Computed values

| formula | case | functional | remark | result |
|---|---|---|---|---|
| sodium-doped ZnTe (F-43m) with a dopant concentration of 5.6×10²⁰ atoms/cm³ (3.12% of the zinc replaced) | periodic doping, neutral charge state, lattice vectors held at pristine r2SCAN+rVV10 values, SOC off | LAK on r2SCAN geometries | the same calculation in HSE06 missed its lab check | upward shift of the absorption onset energy 0.254 eV; hole conductivity effective mass 0.574 m₀; bare free-carrier plasmon energy 1.16 eV |
| GaAlAs2 (P-4m2) with Mg on 6.25% of the Ga sites (6.8×10²⁰ cm⁻³) | ordered alloy, periodic array of neutral dopants, at the undoped r2SCAN lattice, no spin-orbit coupling | r²SCAN | the same calculation in HSE06 missed its lab check | Moss–Burstein shift from rigid-band doping of the pure host to the same hole concentration 0.266 eV; conductivity effective mass of the undoped host with the same number of holes in the rigid-band model 0.484 m₀; unscreened plasma energy of the undoped host in the rigid-band approximation at the same hole concentration 1.40 eV |
| InSb (F-43m) with Ca on 3.12% of the In sites (4.5×10²⁰ cm⁻³) | periodic array of neutral dopants, at the undoped r2SCAN+rVV10 lattice, no spin-orbit coupling | HSE06 on r2SCAN geometries | this method missed its lab check | Moss–Burstein shift from rigid-band doping of the pure host to the same hole concentration 0.402 eV; conductivity effective mass of the undoped host with the same number of holes in the rigid-band model 0.370 m₀; unscreened plasma energy of the undoped host in the rigid-band approximation at the same hole concentration 1.30 eV |
| chlorine-doped ZnSe (F-43m) with a dopant concentration of 6.9×10²⁰ atoms/cm³ (3.12% of the selenium replaced) | periodic neutral impurities, r2SCAN lattice of the undoped host, spin-orbit coupling neglected | LAK on r2SCAN geometries | the same calculation in HSE06 missed its lab check; the sampled k-points may miss some valleys | optical gap widening in a charged cell of the undoped host with as many extra electrons and a uniform positive background 1.192 eV; optical mass m_opt with the donors replaced by host atoms and jellium at the same free-electron count 0.400 m₀; unscreened plasma energy ħω_p of the undoped host at the same electron density in jellium 1.54 eV |
| wurtzite CdS (P6₃mc) containing 1.2×10²¹ cm⁻³ of I on the S site (6.25% substitution) | periodic doping, neutral charge state, lattice vectors held at pristine r2SCAN+rVV10 values, SOC off | r²SCAN | the same calculation in HSE06 missed its lab check | Burstein–Moss shift ΔEBM (undoped host, rigid bands, same electron concentration) 1.576 eV; electron optical mass (pristine host, rigid-band model, same carrier concentration) 0.508 m₀; bare plasma frequency ωp of the pristine host under rigid-band n-type doping to the same carrier density 1.84 eV |
| substitutionally In-doped MgZnO2 (Pmc21, 12.5% of Mg sites, 2.6×10²¹ cm⁻³) | ordered alloy supercell, periodic charge-neutral doping, pristine r2SCAN lattice constants, SOC not included | TASK on r2SCAN geometries | the same calculation in HSE06 missed its lab check | Burstein–Moss shift ΔEBM (undoped host, rigid bands, same electron concentration) 1.508 eV; electron optical mass (pristine host, rigid-band model, same carrier concentration) 0.599 m₀; bare plasma frequency ωp of the pristine host under rigid-band n-type doping to the same carrier density 2.47 eV |
| bulk GaSb (F-43m) in which Mg substitutes for 6.25% of the Ga (N_Mg = 1.1×10²¹ cm⁻³) | periodic doping, neutral charge state, lattice vectors held at pristine r2SCAN+rVV10 values, SOC off | TASK on r2SCAN geometries | the same calculation in HSE06 missed its lab check | Moss–Burstein shift from rigid-band doping of the pure host to the same hole concentration 0.732 eV; conductivity effective mass of the undoped host with the same number of holes in the rigid-band model 0.334 m₀; unscreened plasma energy of the undoped host in the rigid-band approximation at the same hole concentration 2.13 eV |
| cadmium-doped InSb (F-43m) with a dopant concentration of 4.5×10²⁰ atoms/cm³ (3.12% of the indium replaced) | periodic doping, neutral charge state, lattice vectors held at pristine r2SCAN+rVV10 values, SOC off | LAK on r2SCAN geometries | the same calculation in HSE06 missed its lab check | Moss–Burstein shift from rigid-band doping of the pure host to the same hole concentration 0.399 eV; conductivity effective mass of the undoped host with the same number of holes in the rigid-band model 0.380 m₀; unscreened plasma energy of the undoped host in the rigid-band approximation at the same hole concentration 1.28 eV |
| wz-CdS (P6_3mc) with 2.78% Ga substitution on the Cd sublattice, 5.5×10²⁰ cm⁻³ | periodic doping, neutral charge state, lattice vectors held at pristine r2SCAN+rVV10 values, SOC off | r²SCAN | the same calculation in HSE06 missed its lab check | Burstein–Moss shift ΔEBM (undoped host, rigid bands, same electron concentration) 1.090 eV; electron optical mass (pristine host, rigid-band model, same carrier concentration) 0.375 m₀; bare plasma frequency ωp of the pristine host under rigid-band n-type doping to the same carrier density 1.43 eV |
| lithium-doped ZnSe (F-43m) with a dopant concentration of 6.9×10²⁰ atoms/cm³ (3.12% of the zinc replaced) | periodic neutral impurities, r2SCAN lattice of the undoped host, spin-orbit coupling neglected | HSE06 on r2SCAN geometries | this method missed its lab check | Moss–Burstein shift from rigid-band doping of the pure host to the same hole concentration 0.279 eV; conductivity effective mass of the undoped host with the same number of holes in the rigid-band model 0.672 m₀; unscreened plasma energy of the undoped host in the rigid-band approximation at the same hole concentration 1.19 eV |
| Ge (Fd-3m) doped with 0.781 at.% substitutional Mg (3.4×10²⁰ cm⁻³) | periodic arrangement of neutral dopant atoms, undoped bulk r2SCAN cell dimensions, without spin-orbit coupling, E_CBM evaluated at L | LAK on r2SCAN geometries | the same calculation in HSE06 missed its lab check | Moss–Burstein shift from rigid-band doping of the pure host to the same hole concentration 0.589 eV; conductivity effective mass of the undoped host with the same number of holes in the rigid-band model 0.296 m₀; unscreened plasma energy of the undoped host in the rigid-band approximation at the same hole concentration 1.78 eV |
| Ge (Fd-3m) doped with 1.56 at.% substitutional V (6.8×10²⁰ cm⁻³) | periodic arrangement of neutral dopant atoms, undoped bulk r2SCAN cell dimensions, without spin-orbit coupling, E_CBM evaluated at L | r²SCAN | the same calculation in HSE06 missed its lab check | Moss–Burstein shift from rigid-band doping of the pure host to the same hole concentration 0.637 eV; conductivity effective mass of the undoped host with the same number of holes in the rigid-band model 0.287 m₀; unscreened plasma energy of the undoped host in the rigid-band approximation at the same hole concentration 1.81 eV |